DFT results

crystal, space group, case, theory, remark, result
monoclinic HfO2, P21/c, "Mo on Hf's site, charge 0, spin 1, about C1 symmetry, nucleus: O with 2 Hf at 2.04 to 2.11 Å and 1 Mo at 2.05 Å, 2.05 Å from the atom with the most spin", r2SCAN on HSE06 geometries, in a test radical the isotropic part was over 25% off the all-electron value, a_iso(¹⁷O) -2.53 MHz; ¹⁷O anisotropic hfi parameter (A∥ − a)/2 -3.21 MHz
beta-Si3N4, -, "P–O defect pair (P_{Si}–O_{N}), charge -1, spin 1/2, on the N site with 3 Si at a mean 1.73 Å, about C1 symmetry, nucleus: N with 2 Si at 1.73 to 1.74 Å and 1 P at 1.76 Å, 1.76 Å from the atom with the most spin", r2SCAN on HSE06 geometries, this charge is never the stable one, CQ(¹⁴N) -2.82 MHz; spin-up minus spin-down electron count in the atom's Voronoi cell 0.055 electrons